Computed values

[r2SCAN+rVV10] TaNb2V2N5 (space group R3m), at 8 GPa: density of states within about 0.2 eV of the Fermi level = 0.601 states/eV per atom
[DFT (LDA)] trigonal CdSiPCl (space group P3m1, no. 156) (remark: doubtful): density of states within about 0.2 eV of the Fermi level = 0.196 states/eV per atom
[DFT-PBE] hexagonal CdBi2 (space group P6/mmm, no. 191), at the lattice parameters of TlBi2: density of states within about 0.2 eV of the Fermi level = 0.588 states/eV per atom, mean Fermi velocity = 8.594 10⁵ m/s, Drude plasma energy (mean over directions) = 7.070 eV, Drude plasma energy (in the basal plane) = 6.401 eV, Drude plasma energy (along c) = 8.247 eV, resistivity times mean free path, ρλ (mean over directions) = 10.53 10⁻¹⁶ Ω m²
[AM05] TiW6 (space group Fmmm): density of states within about 0.2 eV of the Fermi level = 0.586 states/eV per atom
[PBEsol+SOC] orthorhombic CoPdNiSi6 (space group Imm2, no. 44): density of states within about 0.2 eV of the Fermi level = 0.168 states/eV per atom
[SCAN] trigonal SrPb2Si2 (space group P-3m1, no. 164): density of states within about 0.2 eV of the Fermi level = 0.213 states/eV per atom
[rev-vdW-DF2] trigonal Ta2TiC3 (space group P-3m1, no. 164), uniaxial strain ∥ [0001]: -3.6%, transverse dimensions constant: density of states within about 0.2 eV of the Fermi level = 0.307 states/eV per atom
[DFT (LDA)] WN (space group P63/mmc): density of states within about 0.2 eV of the Fermi level = 0.311 states/eV per atom
[DFT-PBEsol] tetragonal Bi2TiAlO6 (space group I4/m, no. 87), under 3 GPa (remark: doubtful): density of states within about 0.2 eV of the Fermi level = 0.327 states/eV per atom
[SCAN] isoferroplatinum (Pt3Fe) (remark: not the ground state): density of states within about 0.2 eV of the Fermi level = 0.796 states/eV per atom, mean Fermi velocity = 4.186 10⁵ m/s, spin polarisation near the Fermi level = -15.93 %, largest spin moment on one atom = 3.570 μB [measured: ordered moment 3.3 μB (for Fe)]
[DFT-PBEsol] tetragonal Zr2CN (space group P4/mmm, no. 123): density of states within about 0.2 eV of the Fermi level = 0.255 states/eV per atom, mean Fermi velocity = 7.888 10⁵ m/s
[DFT-PBE] monoclinic Sb2RuFeO6 (space group C2/m, no. 12): density of states within about 0.2 eV of the Fermi level = 0.617 states/eV per atom, spin polarisation near the Fermi level = -43.99 %, largest spin moment on one atom = 3.275 μB
[PBE+D3(BJ)] VHfSSe3 (space group P3m1), +2% uniaxial strain along [11-20], other dimensions held: density of states within about 0.2 eV of the Fermi level = 0.312 states/eV per atom, spin polarisation near the Fermi level = 70.45 %, largest spin moment on one atom = 1.208 μB, energy relative to the unstrained cell = 2.815 meV/atom, uniaxial stress, positive in tension = 2.155 GPa
[DFT-PBEsol] trigonal TiTaNb2N4 (space group P3m1, no. 156), -1.5% biaxial strain parallel to (0001): density of states within about 0.2 eV of the Fermi level = 0.239 states/eV per atom, energy relative to the unstrained cell = 10.78 meV/atom, mean in-plane stress, positive in tension = -11.69 GPa
[DFT (LDA)] FeAl2B6 (space group R-3m): density of states within about 0.2 eV of the Fermi level = 0.182 states/eV per atom, spin polarisation near the Fermi level = 58.08 %, largest spin moment on one atom = 1.713 μB
[DFT (r2SCAN)] TaMoCo6 (space group P-6m2): density of states within about 0.2 eV of the Fermi level = 0.894 states/eV per atom